Calculated properties

TaMn (space group Pm$\bar{3}$m) by DFT (LDA) (remark: without LO-TO splitting) → top optical phonon 229 cm-1
RbLiZnF$_6$ (space group P312), under uniaxial strain of +0.75% in the [0001] direction by DFT-PBEsol (remark: doubtful: the average over energy may be far from the value at the Fermi level itself, and can even change the other way) → density of states within about 0.2 eV of the Fermi level 1.237 states/eV per atom